Simulation summary

| formula | symmetry | functional | result |
|---|---|---|---|
| calcium indium ruthenium oxide Ca2InRuO6 | C2/m | r²SCAN | E_above_hull 28 meV/atom; atomization energy per atom 5.20 eV per atom; density ρ 5.30 g/cm3 |
| alpha-FeSO4 | - | r²SCAN+U | electron density-of-states effective mass 10 mₑ; effective conduction band density of states (300 K) 8.2e+20 per cm³; energy of the next same-spin conduction band above the lowest conduction band 0.04 eV; hole effective mass mh* 10 mₑ; hole density-of-states effective mass 17 mₑ; effective density of states at the valence band edge at room temperature 1.7e+21 per cm³ |
| Zr5Mn intermetallic | C2/m | r²SCAN | calculated energy gap 0.00 eV |
| AcMg2In2 intermetallic | I4/mmm | r²SCAN | width of the energy range where the principal components of Re ε differ in sign 0.00 eV; ⟨ε2^inter⟩ (800–2500 nm) 35 |
| SrLa3In4 intermetallic | P4/mmm | r²SCAN | volume 31.5 A^3/atom |
| BaCa2Ag intermetallic | Cmcm | r²SCAN | saturation magnetic polarisation Js 0.021 T; spin polarization P at the Fermi energy 5 % |
| B2 LuZn | - | r²SCAN | shear elastic modulus 45.2 GPa; Young's modulus 113 GPa; lateral contraction ratio ν 0.25; density ρ 9.63 g/cm3; K 75.2 GPa; elastic anisotropy index Aᵁ 0.80 |
| potassium neptunium sulfide K2NpS4 | I4/mmm | r²SCAN+rVV10 | electron density-of-states effective mass 15 mₑ; effective conduction band density of states (300 K) 1.5e+21 per cm³; energy of the next same-spin conduction band above the lowest conduction band 0.00 eV; hole effective mass mh* 0.96 mₑ; hole density-of-states effective mass 1.4 mₑ; effective density of states at the valence band edge at room temperature 4.1e+19 per cm³ |
| rubidium gold zirconium selenide Rb2Au2ZrSe4 | C222 | r²SCAN+rVV10 | E_above_hull 46 meV/atom; atomization energy per atom 3.94 eV per atom; density ρ 6.28 g/cm3; ΔEf with SOC -1.038 eV per atom |
| VNiPd intermetallic | Pmmn | r²SCAN | 3d-projected electron count per V site in the occupied bands 3.9; normalized first moment of the occupied V 3d projected density of states about EF -2.15 eV; 3d-projected electron count per Ni site in the occupied bands 8.8; normalized first moment of the occupied Ni 3d projected density of states about EF -2.21 eV; 4d-projected electron count per Pd site in the occupied bands 9.2; normalized first moment of the occupied Pd 4d projected density of states about EF -3.63 eV |
| C6H8N2O3S | P21/c | HSE | calculated energy gap 4.40 eV |
| yttrium platinum oxide YPt3O6 | Cmmm | r²SCAN | average Bader volume per Y atom 12.0 Å³; average Bader volume per Pt atom 15.8 Å³; average Bader volume per O atom 10.6 Å³ |